Calculated properties

Within PBEsol, a sheet of Ga2TeSe (remark: doubtful) is found to have a VBM depth below vacuum of 5.07 eV.
The (11-20) facet of In2Al3P4As in R3m (d_slab = 6.0 Å) was studied in PBEsol, where its VBM depth below vacuum equals 5.49 eV.